formula & symmetry & case & theory & remark & result \\
\hline
tetragonal ZrO₂ (zirconia) & P4₂/nmc & Hf_Zr, with the pure elements as reservoirs & HSE06 hybrid DFT & a hybrid suits this metal reservoir poorly; not checked against measurements & defect formation enthalpy with the Fermi energy at midgap -0.06 eV; ground-state defect charge for E_F − E_V = E_g/2 0.00 e; formation energy E_f of the defect with charge +2 for a Fermi level at the top of the valence band -2.85 eV; formation energy E_f of the defect with charge 0 for a Fermi level at the top of the valence band -0.06 eV \\
monoclinic ordered In₀.₁₂₅Al₀.₈₇₅N & Cm & Mo_Al, an ordered alloy, on the 4b site with 4 N neighbours at a mean 1.90 Å, with the pure elements as reservoirs & HSE06 hybrid DFT & a hybrid suits this metal reservoir poorly; not checked against measurements & defect formation enthalpy with the Fermi energy at midgap 3.97 eV; ground-state defect charge for E_F − E_V = E_g/2 1 e; formation energy E_f of the defect with charge +3 for a Fermi level at the top of the valence band -0.83 eV; formation energy E_f of the defect with charge +2 for a Fermi level at the top of the valence band 0.10 eV; formation energy E_f of the defect with charge +1 for a Fermi level at the top of the valence band 1.69 eV; formation energy E_f of the defect with charge 0 for a Fermi level at the top of the valence band 5.07 eV \\
α-silicon nitride & - & Ta_Si, on the 6c site with 4 N neighbours at a mean 1.74 Å, with the pure elements as reservoirs & HSE06 hybrid DFT & a hybrid suits this metal reservoir poorly; not checked against measurements & defect formation enthalpy with the Fermi energy at midgap 2.38 eV; ground-state defect charge for E_F − E_V = E_g/2 1 e; formation energy E_f of the defect with charge +1 for a Fermi level at the top of the valence band -0.68 eV; formation energy E_f of the defect with charge 0 for a Fermi level at the top of the valence band 2.77 eV; formation energy E_f of the defect with charge -1 for a Fermi level at the top of the valence band 7.22 eV; formation energy E_f of the defect with charge -3 for a Fermi level at the top of the valence band 17.85 eV \\
baddeleyite-type hafnium oxide & - & Asᵢ, with the pure elements as reservoirs & r²SCAN with HSE06 band edges & a lower state may be missing; an unsure finite-size correction; not checked against measurements & defect formation enthalpy with the Fermi energy at midgap 5.07 eV; ground-state defect charge for E_F − E_V = E_g/2 3 e \\
anatase titanium dioxide & - & Bᵢ, with the pure elements as reservoirs & r²SCAN with HSE06 band edges & a lower state may be missing; not checked against measurements & defect formation enthalpy with the Fermi energy at midgap -4.90 eV; ground-state defect charge for E_F − E_V = E_g/2 3 e \\
rutile MgF2 & P42/mnm & P on Mg's site, with the pure elements as reservoirs & r²SCAN with HSE06 band edges & not checked against measurements & defect formation enthalpy with the Fermi energy at midgap 7.91 eV; ground-state defect charge for E_F − E_V = E_g/2 1 e \\
wurtzite BeO & P63mc & P on Be's site, with the pure elements as reservoirs & rev-vdW-DF2 with HSE06 band edges & not checked against measurements & defect formation enthalpy with the Fermi energy at midgap 9.20 eV; ground-state defect charge for E_F − E_V = E_g/2 1 e \\
rhombohedral YOF & R-3m & Ga on Y's site, with the pure elements as reservoirs & r²SCAN with HSE06 band edges & not checked against measurements & defect formation enthalpy with the Fermi energy at midgap 5.87 eV; ground-state defect charge for E_F − E_V = E_g/2 0.00 e \\
2H-MoSe2 & P63/mmc & Re on Mo's site, with the pure elements as reservoirs & r²SCAN+rVV10 with HSE06 band edges & not checked against measurements & defect formation enthalpy with the Fermi energy at midgap 1.50 eV; ground-state defect charge for E_F − E_V = E_g/2 1 e \\
wurtzite InN & P63mc & Ta on In's site, with the pure elements as reservoirs & r²SCAN with HSE06 band edges & an unsure finite-size correction; not checked against measurements & defect formation enthalpy with the Fermi energy at midgap -5.02 eV; ground-state defect charge for E_F − E_V = E_g/2 2 e \\
α-SnO & P4/nmm & interstitial Mo, with the pure elements as reservoirs & rev-vdW-DF2 with HSE06 band edges & an unsure finite-size correction; a lower state may be missing; not checked against measurements & defect formation enthalpy with the Fermi energy at midgap 4.20 eV; ground-state defect charge for E_F − E_V = E_g/2 0.00 e \\
cubic ordered InAs₀.₂₅P₀.₇₅ & P-43m & Taᵢ, an ordered alloy, with the pure elements as reservoirs & rev-vdW-DF2 with HSE06 band edges & a lower state may be missing; not checked against measurements & defect formation enthalpy with the Fermi energy at midgap 3.40 eV; ground-state defect charge for E_F − E_V = E_g/2 2 e \\
wurtzite cadmium selenide & - & Nᵢ, with the pure elements as reservoirs & rev-vdW-DF2 with HSE06 band edges & a lower state may be missing; not checked against measurements & defect formation enthalpy with the Fermi energy at midgap 3.55 eV; ground-state defect charge for E_F − E_V = E_g/2 1 e \\
orthorhombic tantalum(V) nitride & - & Oᵢ, with the pure elements as reservoirs & HSE06 hybrid DFT & a lower state may be missing; not checked against measurements & defect formation enthalpy with the Fermi energy at midgap -0.57 eV; ground-state defect charge for E_F − E_V = E_g/2 0.00 e; formation energy E_f of the defect with charge 0 for a Fermi level at the top of the valence band -0.57 eV; formation energy E_f of the defect with charge -2 for a Fermi level at the top of the valence band 2.96 eV \\
YAG (YAG) & - & As_O, with the pure elements as reservoirs & rev-vdW-DF2 with HSE06 band edges & not checked against measurements & defect formation enthalpy with the Fermi energy at midgap 9.40 eV; ground-state defect charge for E_F − E_V = E_g/2 1 e \\
zinc blende Ge₀.₅Si₀.₅ & F-43m & Ir_Ge, with the pure elements as reservoirs & r²SCAN with HSE06 band edges & not checked against measurements & defect formation enthalpy with the Fermi energy at midgap 0.27 eV; ground-state defect charge for E_F − E_V = E_g/2 0.00 e \\
ZnInGaO4 & R3m & P on Ga's site, with the pure elements as reservoirs & HSE06 hybrid DFT & not checked against measurements & defect formation enthalpy with the Fermi energy at midgap -0.89 eV; ground-state defect charge for E_F − E_V = E_g/2 2 e; formation energy E_f of the defect with charge +2 for a Fermi level at the top of the valence band -3.93 eV \\
normal spinel magnesium aluminate & - & Clᵢ, with the pure elements as reservoirs & HSE06 hybrid DFT & a lower state may be missing; not converged with the cell's size; not checked against measurements & defect formation enthalpy with the Fermi energy at midgap 6.59 eV; ground-state defect charge for E_F − E_V = E_g/2 1 e; formation energy E_f of the defect with charge +3 for a Fermi level at the top of the valence band 2.08 eV; formation energy E_f of the defect with charge +1 for a Fermi level at the top of the valence band 3.00 eV \\
hexagonal lanthanum oxide & P-3m1 & Si_La, with the pure elements as reservoirs & rev-vdW-DF2 with HSE06 band edges & not checked against measurements & defect formation enthalpy with the Fermi energy at midgap 2.12 eV; ground-state defect charge for E_F − E_V = E_g/2 1 e \\
GaN (gallium nitride) & - & Moᵢ, with the pure elements as reservoirs & HSE06 hybrid DFT & a lower state may be missing; a hybrid suits this metal reservoir poorly; not checked against measurements & defect formation enthalpy with the Fermi energy at midgap 7.17 eV; ground-state defect charge for E_F − E_V = E_g/2 2 e; formation energy E_f of the defect with charge +4 for a Fermi level at the top of the valence band 1.78 eV; formation energy E_f of the defect with charge +3 for a Fermi level at the top of the valence band 2.43 eV; formation energy E_f of the defect with charge +2 for a Fermi level at the top of the valence band 3.96 eV; formation energy E_f of the defect with charge +1 for a Fermi level at the top of the valence band 6.40 eV \\
cubic boron nitride & - & Naᵢ, with the pure elements as reservoirs & r²SCAN with HSE06 band edges & a lower state may be missing; not checked against measurements & defect formation enthalpy with the Fermi energy at midgap 13.42 eV; ground-state defect charge for E_F − E_V = E_g/2 1 e \\
zinc-blende InP & F-43m & Au on In's site, with the pure elements as reservoirs & HSE06 hybrid DFT & not checked against measurements & defect formation enthalpy with the Fermi energy at midgap 2.30 eV; ground-state defect charge for E_F − E_V = E_g/2 -1 e; formation energy E_f of the defect with charge 0 for a Fermi level at the top of the valence band 2.55 eV; formation energy E_f of the defect with charge -1 for a Fermi level at the top of the valence band 3.01 eV; formation energy E_f of the defect with charge -2 for a Fermi level at the top of the valence band 3.89 eV \\
C-type scandium oxide & - & Al_Sc, on the 8a site with 6 O neighbours at a mean 2.12 Å, with the pure elements as reservoirs & rev-vdW-DF2 with HSE06 band edges & not checked against measurements & defect formation enthalpy with the Fermi energy at midgap 1.93 eV; ground-state defect charge for E_F − E_V = E_g/2 0.00 e \\
monoclinic ordered Ga₀.₁₂₅Al₀.₈₇₅N & Cm & Feᵢ, an ordered alloy, with the pure elements as reservoirs & rev-vdW-DF2 with HSE06 band edges & a lower state may be missing; not checked against measurements & defect formation enthalpy with the Fermi energy at midgap 5.97 eV; ground-state defect charge for E_F − E_V = E_g/2 2 e \\
3R-indium monoselenide & - & Alᵢ, with the pure elements as reservoirs & r²SCAN+rVV10 with HSE06 band edges & a lower state may be missing; the guest may have taken a host atom's site; not checked against measurements & defect formation enthalpy with the Fermi energy at midgap 0.59 eV; ground-state defect charge for E_F − E_V = E_g/2 1 e \\
CuAu-I Ga₀.₅Al₀.₅As & - & Pb_Ga, an ordered alloy, with the pure elements as reservoirs & HSE06 hybrid DFT & not checked against measurements & defect formation enthalpy with the Fermi energy at midgap 1.75 eV; ground-state defect charge for E_F − E_V = E_g/2 1 e; formation energy E_f of the defect with charge +1 for a Fermi level at the top of the valence band 0.82 eV; formation energy E_f of the defect with charge 0 for a Fermi level at the top of the valence band 2.19 eV; formation energy E_f of the defect with charge -1 for a Fermi level at the top of the valence band 3.87 eV \\
AlAs (aluminum arsenide) & - & C_Al, with the pure elements as reservoirs & HSE06 hybrid DFT & not checked against measurements & defect formation enthalpy with the Fermi energy at midgap 5.51 eV; ground-state defect charge for E_F − E_V = E_g/2 1 e; formation energy E_f of the defect with charge +1 for a Fermi level at the top of the valence band 4.46 eV; formation energy E_f of the defect with charge 0 for a Fermi level at the top of the valence band 5.81 eV; formation energy E_f of the defect with charge -1 for a Fermi level at the top of the valence band 7.58 eV \\
tetragonal BaTiO3 & P4mm & Ni on Ba's site, with the pure elements as reservoirs & HSE06 hybrid DFT & the perfect host is probably unstable at 0 K; a hybrid suits this metal reservoir poorly; not checked against measurements & defect formation enthalpy with the Fermi energy at midgap 4.93 eV; ground-state defect charge for E_F − E_V = E_g/2 0.00 e; formation energy E_f of the defect with charge +1 for a Fermi level at the top of the valence band 3.64 eV; formation energy E_f of the defect with charge 0 for a Fermi level at the top of the valence band 4.93 eV; formation energy E_f of the defect with charge -1 for a Fermi level at the top of the valence band 7.99 eV \\
InAs (indium arsenide) & - & Bi_In, with the pure elements as reservoirs & r²SCAN+rVV10 with HSE06 band edges & a lower state may be missing; not checked against measurements & defect formation enthalpy with the Fermi energy at midgap 1.51 eV; ground-state defect charge for E_F − E_V = E_g/2 1 e \\
ferroelectric lithium tantalate & R3c & Y_Ta, with the pure elements as reservoirs & r²SCAN with HSE06 band edges & not checked against measurements & defect formation enthalpy with the Fermi energy at midgap 1.55 eV; ground-state defect charge for E_F − E_V = E_g/2 -2 e \\
cubic diamond (carbon) & - & Ge_C, with the pure elements as reservoirs & rev-vdW-DF2 with HSE06 band edges & not converged with the cell's size; not checked against measurements & defect formation enthalpy with the Fermi energy at midgap 6.99 eV; ground-state defect charge for E_F − E_V = E_g/2 0.00 e \\
B-tantalum pentoxide & - & Pᵢ, with the pure elements as reservoirs & rev-vdW-DF2 with HSE06 band edges & a lower state may be missing; an unsure finite-size correction; not checked against measurements & defect formation enthalpy with the Fermi energy at midgap -1.69 eV; ground-state defect charge for E_F − E_V = E_g/2 5 e \\